First-principles data

We ran HISS on a Si-centred dangling bond with mixed Si₂Ge back-bonding in HfO2/SiO2/Si0.5Ge0.5(001) strained to Si (0.6 Å into the Si0.5Ge0.5 from interface 4, the lower (001) face of Si0.5Ge0.5 against SiO2, total charge +1, reaction: Si-H + H in a bond of the channel → bare Si + H2) (remark: one path at one site in one model; the same calculation in HSE06 missed its lab check) and found that its energy of the initial state relative to the neutral dangling bond alone, H2 in the gas and a hole at the valence edge of Si0.5Ge0.5 is 0.04 eV, its energy of the transition state relative to the neutral dangling bond alone, H2 in the gas and a hole at the valence edge of Si0.5Ge0.5 is 0.89 eV and its energy of the final state relative to the neutral dangling bond alone, H2 in the gas and a hole at the valence edge of Si0.5Ge0.5 is 0.55 eV.